* bilayer ZnIn2S4: r2SCAN+rVV10 normal stiffness 47.3 GPa/nm, shear stiffness 14.1 GPa/nm, gap between the layers' outermost nuclei 2.959 Å